First-principles data

r2SCAN on HSE06 geometries predicts that vanadium (V, which isn't a vacancy) on Si's site next to interstitial C in 4H-SiC in P63mc (4H polytype, charge +1, spin 1, on the quasi-cubic site of Si, about C3v symmetry, nucleus: C with 4 Si at 1.85 to 1.89 Å, 3.89 Å from the atom with the most spin, mean of 6 alike) (remark: the ground state is unsure; in a test radical the isotropic part was over 25% off the all-electron value) has an A_iso(¹³C) of 4.26 MHz and a dipolar ¹³C hyperfine coupling constant T (A∥ = a_iso + 2T) of 0.82 MHz. HSE predicts that Au on C's site in C in Fd-3m (charge -2, spin 1/2, about Cs symmetry, nucleus: C with 4 C at 1.52 to 1.55 Å, 2.32 Å from the atom with the most spin) has an A_iso(¹³C) of 28.9 MHz, a dipolar ¹³C hyperfine coupling constant T (A∥ = a_iso + 2T) of 2.65 MHz, a Voronoi spin population of the atom of 0.023 electrons, a s-projected spin magnetization within the atom's PAW sphere of 0.004 electrons and a PAW-sphere p spin population of the atom of 0.013 electrons.